1. orthorhombic Sr₃PSb [Pmmn]: HSE06 computed E_g^dir 1.485 eV, median photon energy hν for optical transitions 3.933 eV
2. cubic PbPtTi [F-43m], constrained to the HfPtPb lattice: DD-RSH-CAM computed E_g^dir 1.645 eV